Computed values

[r²SCAN+rVV10] MnTiTe4 (P2/m): EFG tensor eigenvalue V_zz for Mn = 1.49 ×10²¹ V/m², asymmetry parameter η of the Mn EFG tensor = 0.45, magnitude of the Mn quadrupole coupling constant = 11.9 MHz, highest-frequency Mn NQR line = 3.45 MHz, EFG tensor eigenvalue V_zz for Ti = 1.95 ×10²¹ V/m², asymmetry parameter η of the Ti EFG tensor = 0.90
[r2SCAN] cristobalite-type BPO4 (I-4): EFG tensor eigenvalue V_zz for O = 12.5 ×10²¹ V/m², asymmetry parameter η of the O EFG tensor = 0.33, magnitude of the O quadrupole coupling constant = 7.72 MHz, highest-frequency O NQR line = 2.27 MHz
[r²SCAN+rVV10] Sc5MgSb6 (#12): EFG tensor eigenvalue V_zz for Mg = 0.04 ×10²¹ V/m²
[r2SCAN] Li8HfO6 (#148): EFG tensor eigenvalue V_zz for Hf = -6.11 ×10²¹ V/m², asymmetry parameter η of the Hf EFG tensor = 0.00, magnitude of the Hf quadrupole coupling constant = 498 MHz, highest-frequency Hf NQR line = 107 MHz, EFG tensor eigenvalue V_zz for O = -1.01 ×10²¹ V/m², asymmetry parameter η of the O EFG tensor = 0.67